Simulation summary

| compound | space group | theory | average volume per atom [Å^3/atom] |
|---|---|---|---|
| HfSnO₄ | I4₁md, #109 | MACE-MPA-0 (machine-learned potential) | 12.7 |